Relaxed structures from a DFT study of the reaction O-Si(SiCl3)Cl2* + iPrOH → O-Si(SiCl3)Cl(OiPr)* + HCl (co-reactant's ligand exchange; following O-H* + Si2Cl6 → O-Si(SiCl3)Cl2* + HCl; the grafted Si is bonded to one O of the surface; SiCl3 = trichlorosilyl) on α-cristobalite SiO2(101) with 4.9 single silanols per nm²

They can include metastable forms, forms that only their symmetry keeps from distorting, and reference structures, such as a clean host or a free molecule. Many lattices were held, and may come from another functional. Learned potentials proposed many of the starting structures, and made any amorphous part.

A slab (5 Cl, 15 H, 64 O and 34 Si atoms), relaxed in r2SCAN+rVV10 with the first 40 atoms held:
118
Lattice="12.8567 0 0 -2.0524 12.6918 0 0 0 25" pbc="T T F"
H 7.08 2.814 6
H 3.353 5.987 6
H -0.375 9.16 6
H 8.755 12.333 6
H 1.73 0.184 6.474
H 10.859 3.357 6.474
H 7.132 6.53 6.474
H 3.405 9.703 6.474
O 5.86 1.102 7.332
O 2.133 4.275 7.332
O 11.262 7.448 7.332
O 7.535 10.621 7.332
Si 6.589 2.542 7.355
Si 2.862 5.715 7.355
Si -0.866 8.888 7.355
Si 8.264 12.061 7.355
Si 2.254 0.294 7.843
O 9.266 0.518 7.774
Si 11.383 3.467 7.843
O 5.539 3.691 7.774
Si 7.656 6.64 7.843
O 1.812 6.864 7.774
Si 3.929 9.813 7.843
O 10.942 10.037 7.774
O 0 2.816 7.898
O 9.129 5.989 7.898
O 5.402 9.162 7.898
O 1.675 12.335 7.898
Si 5.232 0.017 8.345
O 2.383 1.84 8.29
Si 1.505 3.19 8.345
O 11.512 5.013 8.29
Si 10.634 6.363 8.345
O 7.785 8.186 8.29
Si 6.907 9.536 8.345
O 4.058 11.358 8.29
O 7.806 2.577 8.414
O 4.078 5.75 8.414
O 0.351 8.923 8.414
O 9.48 12.096 8.414
Si 9.108 1.723 8.849
Si 5.373 4.891 8.85
O 10.41 2.677 8.867
O 6.681 5.841 8.868
Si 1.653 8.067 8.854
O 2.956 9.023 8.866
Si 10.778 11.238 8.852
O -0.772 12.189 8.867
O 5.274 0.645 9.83
O 1.531 3.835 9.823
O 10.677 6.978 9.836
O 6.926 10.16 9.835
O 5.129 4.298 10.332
O 10.552 10.668 10.346
O 8.932 1.16 10.353
O 1.466 7.513 10.359
O 0.131 2.14 11.245
O 1.759 11.664 11.234
Si 4.607 0.381 11.269
Si 0.89 3.573 11.276
O 9.21 5.347 11.283
Si 10.037 6.74 11.295
O 5.546 8.466 11.295
Si 6.302 9.895 11.297
O 3.589 1.582 11.609
O -0.141 4.76 11.635
O 9.033 7.962 11.619
O 5.268 11.093 11.643
Si 5.66 4.47 11.849
Si 9.434 1.373 11.877
Si 1.966 7.694 11.89
Si 11.079 10.85 11.867
O 7.133 3.816 11.977
O -0.308 10.201 12.015
O 10.9 0.749 12.115
O 3.437 7.067 12.089
O 9.527 2.929 12.301
Si 8.636 4.278 12.348
O 5.805 6.024 12.254
O 2.078 9.255 12.317
Si 1.215 10.616 12.345
O -1.635 12.41 12.265
O 5.771 0.379 12.396
Si 12.451 1.104 12.375
O 2.067 3.59 12.385
O 11.19 6.723 12.426
Si 4.982 7.41 12.399
O 7.478 9.944 12.405
Si 5.073 12.263 12.732
O 8.378 0.582 12.815
Si 3.364 2.704 12.757
O 4.653 3.681 12.842
Si -0.324 5.886 12.796
O 0.917 6.92 12.836
Si 8.793 9.074 12.773
O 10.059 10.079 12.856
O -0.223 1.782 13.846
O 8.739 5.01 13.801
O 1.363 11.386 13.778
O 5.125 8.022 13.89
H 0.686 1.842 14.177
O 3.017 1.974 14.17
H 6.015 8.191 14.227
O 8.463 8.347 14.189
O 4.913 11.589 14.2
H 3.344 1.071 14.284
H 12.137 4.286 14.301
O -0.439 5.206 14.256
H 8.832 7.465 14.322
H 1.701 10.895 14.533
H 8.436 4.501 14.561
Cl 6.773 2.587 15.314
Cl 9.902 1.545 15.695
Si 5.151 11.791 15.775
Si 7.981 1.242 16.288
Cl 6.459 10.406 16.472
Cl 3.344 11.55 16.706
Cl 7.835 1.563 18.289

A slab (3 C, 4 Cl, 22 H, 65 O and 34 Si atoms), relaxed in r2SCAN+rVV10 with the first 40 atoms held:
128
Lattice="12.8567 0 0 -2.0524 12.6918 0 0 0 25" pbc="T T F"
H 7.08 2.814 6
H 3.353 5.987 6
H -0.375 9.16 6
H 8.755 12.333 6
H 1.73 0.184 6.474
H 10.859 3.357 6.474
H 7.132 6.53 6.474
H 3.405 9.703 6.474
O 5.86 1.102 7.332
O 2.133 4.275 7.332
O 11.262 7.448 7.332
O 7.535 10.621 7.332
Si 6.589 2.542 7.355
Si 2.862 5.715 7.355
Si -0.866 8.888 7.355
Si 8.264 12.061 7.355
Si 2.254 0.294 7.843
O 9.266 0.518 7.774
Si 11.383 3.467 7.843
O 5.539 3.691 7.774
Si 7.656 6.64 7.843
O 1.812 6.864 7.774
Si 3.929 9.813 7.843
O 10.942 10.037 7.774
O 0 2.816 7.898
O 9.129 5.989 7.898
O 5.402 9.162 7.898
O 1.675 12.335 7.898
Si 5.232 0.017 8.345
O 2.383 1.84 8.29
Si 1.505 3.19 8.345
O 11.512 5.013 8.29
Si 10.634 6.363 8.345
O 7.785 8.186 8.29
Si 6.907 9.536 8.345
O 4.058 11.358 8.29
O 7.806 2.577 8.414
O 4.078 5.75 8.414
O 0.351 8.923 8.414
O 9.48 12.096 8.414
Si 9.109 1.722 8.849
O 10.409 2.679 8.865
Si 5.378 4.892 8.853
O 6.679 5.849 8.865
Si 1.651 8.065 8.852
O 2.954 9.022 8.867
Si 10.778 11.238 8.854
O -0.773 12.191 8.866
O 5.225 0.635 9.841
O 1.531 3.854 9.811
O 10.665 7.017 9.818
O 6.921 10.159 9.832
O 5.196 4.301 10.347
O 1.462 7.479 10.346
O 10.555 10.67 10.349
O 8.942 1.159 10.354
O 0.121 2.16 11.224
Si 0.862 3.6 11.249
O 9.163 5.386 11.216
Si 4.577 0.427 11.306
Si 9.975 6.787 11.252
O 5.425 8.579 11.319
Si 6.255 9.968 11.285
O 1.717 11.719 11.336
O 3.588 1.659 11.647
O -0.189 4.783 11.577
O 8.972 8.007 11.578
O 5.281 11.225 11.573
Si 9.436 1.412 11.876
Si 5.675 4.549 11.876
Si 1.925 7.686 11.884
Si 11.059 10.864 11.877
O 10.898 0.792 12.145
O 7.141 3.93 12.146
O 3.392 7.068 12.148
O -0.336 10.216 12.062
O 9.552 2.983 12.23
O 5.799 6.124 12.197
O 2.041 9.25 12.268
O -1.653 12.428 12.261
O 5.764 0.457 12.411
Si 12.456 1.133 12.375
O 2.026 3.664 12.368
Si 8.684 4.337 12.361
O 11.126 6.776 12.391
Si 4.933 7.473 12.405
O 7.422 9.981 12.405
Si 1.191 10.618 12.411
Si -0.41 5.903 12.73
Si 5.071 12.339 12.724
O 8.371 0.662 12.832
Si 3.342 2.811 12.763
O 4.622 3.795 12.848
O 0.862 6.897 12.821
Si 8.738 9.106 12.75
O 10.01 10.101 12.848
O -0.151 1.832 13.827
O 8.914 5.025 13.824
O 5.114 8.041 13.916
O 1.353 11.238 13.897
O -0.749 5.17 14.147
O 4.913 11.575 14.136
H 0.764 1.804 14.15
O 2.924 2.175 14.2
H 9.822 4.982 14.161
H 6.021 8.202 14.215
O 8.404 8.352 14.154
H -0.395 4.281 14.277
H 8.709 7.441 14.251
H 1.923 10.764 14.53
H 3.497 1.547 14.654
H 2.438 7.794 14.839
Cl 6.583 2.082 15.608
H 1.1 8.656 15.635
O 3.276 10.166 15.629
Si 4.546 11.18 15.641
C 2.044 8.127 15.799
H 1.839 7.244 16.408
C 3.045 9.014 16.497
Cl 6.16 10.315 16.54
H 4.002 8.488 16.583
Si 6.019 0.476 16.737
Cl 3.972 0.552 16.919
H 1.652 10.065 17.76
C 2.583 9.5 17.854
H 3.336 10.142 18.322
H 2.409 8.65 18.518
Cl 6.822 0.637 18.601

A slab (3 C, 4 Cl, 22 H, 65 O and 34 Si atoms), relaxed in r2SCAN+rVV10 with the first 40 atoms held:
128
Lattice="12.8567 0 0 -2.0524 12.6918 0 0 0 25" pbc="T T F"
H 7.08 2.814 6
H 3.353 5.987 6
H -0.375 9.16 6
H 8.755 12.333 6
H 1.73 0.184 6.474
H 10.859 3.357 6.474
H 7.132 6.53 6.474
H 3.405 9.703 6.474
O 5.86 1.102 7.332
O 2.133 4.275 7.332
O 11.262 7.448 7.332
O 7.535 10.621 7.332
Si 6.589 2.542 7.355
Si 2.862 5.715 7.355
Si -0.866 8.888 7.355
Si 8.264 12.061 7.355
Si 2.254 0.294 7.843
O 9.266 0.518 7.774
Si 11.383 3.467 7.843
O 5.539 3.691 7.774
Si 7.656 6.64 7.843
O 1.812 6.864 7.774
Si 3.929 9.813 7.843
O 10.942 10.037 7.774
O 0 2.816 7.898
O 9.129 5.989 7.898
O 5.402 9.162 7.898
O 1.675 12.335 7.898
Si 5.232 0.017 8.345
O 2.383 1.84 8.29
Si 1.505 3.19 8.345
O 11.512 5.013 8.29
Si 10.634 6.363 8.345
O 7.785 8.186 8.29
Si 6.907 9.536 8.345
O 4.058 11.358 8.29
O 7.806 2.577 8.414
O 4.078 5.75 8.414
O 0.351 8.923 8.414
O 9.48 12.096 8.414
Si 9.109 1.722 8.85
O 10.41 2.678 8.865
Si 5.377 4.891 8.855
O 6.679 5.847 8.866
Si 1.65 8.067 8.856
O 2.956 9.018 8.867
Si 10.777 11.238 8.852
O -0.773 12.19 8.867
O 5.262 0.637 9.836
O 1.532 3.843 9.817
O 10.665 7.013 9.819
O 6.923 10.152 9.835
O 5.185 4.301 10.349
O 10.541 10.671 10.345
O 8.936 1.161 10.354
O 1.439 7.515 10.362
O 0.105 2.151 11.224
O 9.165 5.366 11.206
O 1.746 11.663 11.248
Si 4.59 0.383 11.278
Si 0.864 3.582 11.256
Si 9.975 6.77 11.251
O 5.455 8.536 11.313
Si 6.266 9.937 11.29
O 3.575 1.599 11.603
O -0.171 4.775 11.592
O 8.968 7.985 11.583
O 5.28 11.184 11.59
Si 9.422 1.407 11.88
Si 5.655 4.516 11.886
Si 1.91 7.699 11.902
Si 11.049 10.859 11.871
O -0.339 10.22 12.035
O 10.881 0.781 12.149
O 7.133 3.917 12.136
O 3.377 7.069 12.114
O 9.541 2.974 12.25
O 5.76 6.084 12.247
O 2.024 9.254 12.337
O -1.667 12.422 12.265
O 5.744 0.396 12.419
Si 12.438 1.125 12.375
O 2.031 3.615 12.376
Si 8.673 4.331 12.359
O 11.127 6.76 12.388
Si 4.916 7.454 12.403
O 7.429 9.957 12.413
Si 1.182 10.635 12.378
Si 3.335 2.729 12.74
Si -0.409 5.895 12.741
Si 5.069 12.305 12.733
O 8.348 0.655 12.826
O 4.615 3.716 12.839
O 0.857 6.897 12.84
Si 8.746 9.082 12.759
O 10.015 10.084 12.846
O -0.171 1.827 13.828
O 8.897 5.042 13.812
O 1.295 11.377 13.815
O 5.049 8.052 13.903
H 0.745 1.797 14.148
O 2.943 2.006 14.148
H 9.798 4.987 14.164
O -0.756 5.161 14.155
H 8.689 7.401 14.237
H 5.933 8.239 14.245
O 8.436 8.33 14.166
O 4.947 11.556 14.156
H 3.324 1.134 14.314
H -0.419 4.265 14.281
H 1.949 11.058 14.473
H 1.511 8.557 15.257
H 3.156 8.031 15.664
O 3.087 10.665 15.732
Si 4.607 11.251 15.691
Cl 5.768 1.968 15.881
C 2.232 8.445 16.073
H 0.517 10.594 16.435
Cl 5.93 9.912 16.485
C 2.487 9.78 16.735
H 1.817 7.741 16.798
Si 6.87 0.553 16.862
Cl 8.813 1.157 16.922
C 1.234 10.453 17.248
H 3.215 9.666 17.548
H 1.465 11.426 17.688
H 0.766 9.831 18.015
Cl 6.162 0.363 18.77

A slab (3 C, 4 Cl, 22 H, 65 O and 34 Si atoms), relaxed in r2SCAN+rVV10 with the first 40 atoms held:
128
Lattice="12.8567 0 0 -2.0524 12.6918 0 0 0 25" pbc="T T F"
H 7.08 2.814 6
H 3.353 5.987 6
H -0.375 9.16 6
H 8.755 12.333 6
H 1.73 0.184 6.474
H 10.859 3.357 6.474
H 7.132 6.53 6.474
H 3.405 9.703 6.474
O 5.86 1.102 7.332
O 2.133 4.275 7.332
O 11.262 7.448 7.332
O 7.535 10.621 7.332
Si 6.589 2.542 7.355
Si 2.862 5.715 7.355
Si -0.866 8.888 7.355
Si 8.264 12.061 7.355
Si 2.254 0.294 7.843
O 9.266 0.518 7.774
Si 11.383 3.467 7.843
O 5.539 3.691 7.774
Si 7.656 6.64 7.843
O 1.812 6.864 7.774
Si 3.929 9.813 7.843
O 10.942 10.037 7.774
O 0 2.816 7.898
O 9.129 5.989 7.898
O 5.402 9.162 7.898
O 1.675 12.335 7.898
Si 5.232 0.017 8.345
O 2.383 1.84 8.29
Si 1.505 3.19 8.345
O 11.512 5.013 8.29
Si 10.634 6.363 8.345
O 7.785 8.186 8.29
Si 6.907 9.536 8.345
O 4.058 11.358 8.29
O 7.806 2.577 8.414
O 4.078 5.75 8.414
O 0.351 8.923 8.414
O 9.48 12.096 8.414
Si 9.108 1.722 8.85
O 10.409 2.677 8.865
Si 5.378 4.89 8.854
O 6.68 5.847 8.866
Si 1.651 8.067 8.858
O 2.956 9.02 8.866
Si 10.776 11.238 8.851
O -0.773 12.189 8.867
O 5.262 0.644 9.832
O 1.533 3.839 9.82
O 10.662 7.006 9.823
O 6.916 10.166 9.83
O 5.185 4.297 10.346
O 10.531 10.668 10.341
O 8.934 1.155 10.352
O 1.46 7.516 10.367
O 0.104 2.149 11.227
O 9.176 5.351 11.22
O 1.739 11.67 11.234
Si 4.586 0.389 11.271
Si 0.867 3.578 11.261
Si 9.978 6.759 11.258
O 5.466 8.523 11.285
Si 6.259 9.935 11.283
O 3.57 1.603 11.597
O -0.164 4.775 11.597
O 8.966 7.971 11.591
O 5.254 11.158 11.61
Si 9.418 1.383 11.881
Si 5.655 4.511 11.883
Si 1.922 7.709 11.911
Si 11.045 10.854 11.865
O -0.342 10.212 12.014
O 10.884 0.767 12.142
O 7.131 3.907 12.137
O 5.765 6.079 12.24
O 3.392 7.095 12.156
O 9.529 2.949 12.258
O 2.021 9.266 12.342
O -1.665 12.415 12.261
O 5.74 0.404 12.409
Si 12.439 1.117 12.374
O 2.029 3.608 12.386
Si 8.672 4.313 12.367
O 11.132 6.758 12.393
Si 4.943 7.461 12.402
O 7.429 9.96 12.399
Si 1.174 10.644 12.363
Si 3.338 2.725 12.744
Si -0.4 5.897 12.744
Si 5.05 12.292 12.743
O 8.355 0.61 12.821
O 4.612 3.719 12.837
O 0.865 6.901 12.84
Si 8.741 9.082 12.752
O 10.016 10.074 12.842
O -0.173 1.811 13.83
O 8.891 5.013 13.826
O 1.286 11.404 13.793
O 5.15 8.076 13.888
H 0.742 1.781 14.151
O 2.968 1.994 14.153
H 9.793 4.963 14.175
O -0.741 5.17 14.162
H 6.057 8.235 14.185
O 8.405 8.344 14.163
O 4.882 11.561 14.174
H 3.298 1.096 14.289
H -0.387 4.282 14.299
H 8.693 7.428 14.263
H 1.857 11.002 14.482
H 1.945 8.049 15.173
Cl 6.673 2.162 15.421
O 3.006 10.471 15.65
Si 4.421 11.28 15.683
H 3.602 7.889 15.779
C 2.577 8.132 16.062
H 0.43 9.866 16.082
C 2.481 9.524 16.642
Si 6.211 0.672 16.736
Cl 5.838 10.178 16.652
H 2.226 7.403 16.797
C 1.063 9.931 16.971
Cl 4.252 0.914 17.285
H 1.022 10.95 17.358
H 3.114 9.605 17.534
H 0.656 9.256 17.728
Cl 7.367 0.864 18.402

A slab (3 C, 4 Cl, 22 H, 65 O and 34 Si atoms), relaxed in r2SCAN+rVV10 with the first 40 atoms held:
128
Lattice="12.8567 0 0 -2.0524 12.6918 0 0 0 25" pbc="T T F"
H 7.08 2.814 6
H 3.353 5.987 6
H -0.375 9.16 6
H 8.755 12.333 6
H 1.73 0.184 6.474
H 10.859 3.357 6.474
H 7.132 6.53 6.474
H 3.405 9.703 6.474
O 5.86 1.102 7.332
O 2.133 4.275 7.332
O 11.262 7.448 7.332
O 7.535 10.621 7.332
Si 6.589 2.542 7.355
Si 2.862 5.715 7.355
Si -0.866 8.888 7.355
Si 8.264 12.061 7.355
Si 2.254 0.294 7.843
O 9.266 0.518 7.774
Si 11.383 3.467 7.843
O 5.539 3.691 7.774
Si 7.656 6.64 7.843
O 1.812 6.864 7.774
Si 3.929 9.813 7.843
O 10.942 10.037 7.774
O 0 2.816 7.898
O 9.129 5.989 7.898
O 5.402 9.162 7.898
O 1.675 12.335 7.898
Si 5.232 0.017 8.345
O 2.383 1.84 8.29
Si 1.505 3.19 8.345
O 11.512 5.013 8.29
Si 10.634 6.363 8.345
O 7.785 8.186 8.29
Si 6.907 9.536 8.345
O 4.058 11.358 8.29
O 7.806 2.577 8.414
O 4.078 5.75 8.414
O 0.351 8.923 8.414
O 9.48 12.096 8.414
Si 9.109 1.723 8.849
O 10.41 2.678 8.865
Si 5.378 4.891 8.855
O 6.679 5.848 8.866
Si 1.65 8.067 8.857
O 2.956 9.018 8.867
Si 10.777 11.238 8.852
O -0.773 12.19 8.867
O 5.26 0.637 9.836
O 1.53 3.841 9.818
O 10.663 7.013 9.82
O 6.925 10.15 9.836
O 5.186 4.301 10.349
O 10.541 10.672 10.346
O 8.938 1.162 10.354
O 1.442 7.519 10.365
O 0.092 2.159 11.227
O 9.156 5.375 11.21
Si 4.582 0.387 11.276
Si 0.859 3.586 11.257
Si 9.969 6.777 11.251
O 5.441 8.546 11.317
Si 6.259 9.943 11.288
O 1.735 11.669 11.251
O 3.574 1.608 11.599
O -0.171 4.785 11.591
O 8.966 7.995 11.579
O 5.28 11.198 11.574
Si 9.417 1.413 11.881
Si 5.652 4.522 11.886
Si 1.906 7.705 11.908
Si 11.042 10.865 11.873
O -0.347 10.224 12.045
O 7.128 3.923 12.145
O 3.372 7.076 12.132
O 10.874 0.785 12.16
O 9.538 2.981 12.243
O 5.755 6.092 12.24
O 2.019 9.261 12.339
O -1.673 12.428 12.263
O 5.734 0.397 12.42
Si 12.432 1.131 12.379
O 2.024 3.615 12.38
Si 8.669 4.337 12.363
O 11.12 6.765 12.389
Si 4.912 7.461 12.409
O 7.419 9.963 12.414
Si 1.175 10.641 12.383
Si 3.333 2.735 12.74
Si -0.415 5.901 12.742
Si 5.065 12.311 12.723
O 8.337 0.667 12.824
O 4.609 3.726 12.839
O 0.848 6.907 12.843
Si 8.738 9.089 12.757
O 10.005 10.093 12.846
O -0.17 1.828 13.832
O 8.897 5.041 13.818
O 1.284 11.383 13.821
O 5.059 8.053 13.911
H 0.748 1.801 14.145
O 2.95 2.007 14.148
O 4.947 11.544 14.138
H 9.802 4.991 14.162
O -0.765 5.165 14.154
H 8.687 7.408 14.237
H 5.947 8.242 14.241
O 8.425 8.335 14.162
H 3.323 1.13 14.304
H -0.424 4.271 14.283
H 1.954 11.097 14.475
H 1.452 8.729 15.318
Cl 5.969 2.103 15.727
H 3.098 8.162 15.668
Si 4.629 11.326 15.693
O 3.092 10.796 15.79
C 2.194 8.589 16.11
Cl 5.916 9.973 16.521
H 0.544 10.781 16.55
Si 7.006 0.676 16.756
Cl 8.98 1.177 16.752
H 1.786 7.879 16.834
C 2.496 9.906 16.789
C 1.273 10.6 17.346
H 3.24 9.758 17.581
H 1.539 11.555 17.805
H 0.802 9.971 18.105
Cl 6.329 0.615 18.683

A slab (3 C, 4 Cl, 22 H, 65 O and 34 Si atoms), relaxed in r2SCAN+rVV10 with the first 40 atoms held:
128
Lattice="12.8567 0 0 -2.0524 12.6918 0 0 0 25" pbc="T T F"
H 7.08 2.814 6
H 3.353 5.987 6
H -0.375 9.16 6
H 8.755 12.333 6
H 1.73 0.184 6.474
H 10.859 3.357 6.474
H 7.132 6.53 6.474
H 3.405 9.703 6.474
O 5.86 1.102 7.332
O 2.133 4.275 7.332
O 11.262 7.448 7.332
O 7.535 10.621 7.332
Si 6.589 2.542 7.355
Si 2.862 5.715 7.355
Si -0.866 8.888 7.355
Si 8.264 12.061 7.355
Si 2.254 0.294 7.843
O 9.266 0.518 7.774
Si 11.383 3.467 7.843
O 5.539 3.691 7.774
Si 7.656 6.64 7.843
O 1.812 6.864 7.774
Si 3.929 9.813 7.843
O 10.942 10.037 7.774
O 0 2.816 7.898
O 9.129 5.989 7.898
O 5.402 9.162 7.898
O 1.675 12.335 7.898
Si 5.232 0.017 8.345
O 2.383 1.84 8.29
Si 1.505 3.19 8.345
O 11.512 5.013 8.29
Si 10.634 6.363 8.345
O 7.785 8.186 8.29
Si 6.907 9.536 8.345
O 4.058 11.358 8.29
O 7.806 2.577 8.414
O 4.078 5.75 8.414
O 0.351 8.923 8.414
O 9.48 12.096 8.414
Si 9.109 1.722 8.85
O 10.41 2.678 8.866
Si 5.378 4.892 8.853
O 6.68 5.849 8.866
Si 1.65 8.066 8.851
O 2.955 9.02 8.868
Si 10.779 11.238 8.854
O -0.773 12.192 8.867
O 5.236 0.633 9.84
O 1.53 3.848 9.814
O 10.666 7.017 9.818
O 6.922 10.153 9.835
O 1.445 7.488 10.347
O 10.562 10.669 10.349
O 8.936 1.164 10.356
O 5.193 4.308 10.35
O 0.105 2.158 11.223
O 9.163 5.378 11.207
Si 9.972 6.782 11.248
Si 4.58 0.412 11.297
Si 0.856 3.593 11.251
O 5.427 8.566 11.319
Si 6.258 9.956 11.289
O 1.72 11.702 11.311
O 3.588 1.645 11.629
O -0.188 4.781 11.58
O 8.967 7.999 11.573
O 5.285 11.213 11.581
Si 9.427 1.414 11.88
Si 5.667 4.544 11.883
Si 1.913 7.688 11.883
Si 11.056 10.864 11.881
O 10.887 0.789 12.149
O 7.137 3.932 12.148
O 3.379 7.06 12.126
O -0.336 10.224 12.081
O 9.545 2.983 12.24
O 5.782 6.116 12.225
O 2.037 9.248 12.282
O -1.664 12.428 12.266
O 5.756 0.432 12.414
Si 12.444 1.132 12.377
O 2.018 3.643 12.374
Si 8.68 4.341 12.361
O 11.121 6.771 12.389
Si 4.914 7.469 12.403
O 7.419 9.964 12.414
Si 1.195 10.624 12.41
Si -0.415 5.901 12.732
Si 5.071 12.327 12.73
O 8.358 0.666 12.835
Si 3.336 2.787 12.752
O 4.616 3.773 12.845
O 0.854 6.899 12.824
Si 8.74 9.092 12.753
O 10.006 10.095 12.844
O -0.162 1.834 13.828
O 8.912 5.045 13.815
O 5.053 8.052 13.912
O 1.364 11.279 13.881
O -0.755 5.167 14.149
O 4.93 11.568 14.146
H 0.75 1.793 14.156
O 2.934 2.116 14.181
H 9.819 4.998 14.154
H 8.696 7.406 14.226
H 5.946 8.231 14.239
O 8.429 8.331 14.156
H -0.413 4.272 14.271
H 3.511 1.435 14.542
H 1.975 10.871 14.521
H 2.324 8.134 14.772
Cl 5.926 1.966 15.595
H 1.008 8.957 15.645
Si 4.667 11.189 15.679
C 1.934 8.385 15.759
O 3.26 10.381 15.778
H 1.699 7.453 16.278
Cl 6.206 10.057 16.407
C 2.963 9.165 16.541
H 3.892 8.588 16.591
Si 6.714 0.531 16.832
Cl 8.617 1.09 17.296
C 2.506 9.553 17.928
H 1.614 10.182 17.874
Cl 5.605 0.486 18.544
H 2.265 8.656 18.503
H 3.285 10.102 18.464
